Simulation summary

Compound  Case  Method  Remark  Result
reaction Ti(N(CH3)2)(Cp)* → Ti(N(CH3)2)* + (Cp)* on N/Ti-terminated TiN(100)  -  rev-vdW-DF2  this method missed its lab check  activation energy from the adsorbed reactant 2.61 eV
gaseous Ru(dmpd)2  name: bis(2,4-dimethylpentadienyl)ruthenium  binary-encounter-Bethe (BEB) theory on Hartree-Fock orbitals with an ωB97M-V threshold  not checked against measurements; Hartree-Fock's electronic state may differ from DFT's  maximum total EI cross section 39.5 Å²; incident electron energy at maximum ionization cross section 74 eV
interstitial H in amorphous In-Ga-Zn oxide (In:Ga:Zn = 3:2:1)  charge +1, as a hydroxyl whose O is bonded to Ga at 1.95 Å, In at 2.20 Å, In at 2.35 Å, with the next O 1.9 Å from H  r²SCAN  a learned potential made the glass; this method's wavenumbers just missed their lab check  harmonic ν(O-H) 3292 cm^-1; interatomic distance of the O–H bond 0.990 Å; H Bader charge 0.62 e
calcium-doped ZrO<sub>2</sub> in the polar Pca2_1 phase, Ca on 3.12% of cation sites with compensating V_O on 1.56% of O sites  epitaxially strained to the (001) plane of the polar phase at 0% biaxial strain, in its own lowest-energy orientation, single Zr<sub>31</sub>CaO<sub>63</sub> SQS  DFT-LDA  not checked against measurements  shortest axis of the pseudocubic unit cell 5.020 Å; intermediate edge length of the pseudocubic cell 5.051 Å; maximum pseudocubic lattice parameter 5.214 Å